First-principles data

According to PET-OMat-S (machine-learned potential), In3Ga2AlSb6 [P-4m2] has a single-crystal elastic constant C44 of 28.68 GPa, a Poisson's ratio (Voigt–Reuss–Hill average) of 0.273, a Vickers hardness (empirical model) of 3.240 GPa, a polycrystalline longitudinal elastic wave velocity vl of 3.645 km s⁻¹, a transverse elastic wave velocity in the polycrystal of 2.037 km s⁻¹ and a Debye temperature from elastic wave velocities of 210.0 K.
At the r²SCAN+rVV10 level, Zn5NiO6 [C2/m] shows a net magnetic moment μ of 0.17 μ_B/atom.
At the r²SCAN level, CrFe4Pd [F-43m] shows an atomic volume of 13.4 A^3/atom.
At the r²SCAN level, LiLaRhSb [F-43m] shows a mass density of 7.683 g/cm^3, a nearest-neighbor distance averaged over all atoms of 2.963 Å, an a of 6.842 Å and an average distance from the La site to its 8 nearest neighbors of 2.963 Å.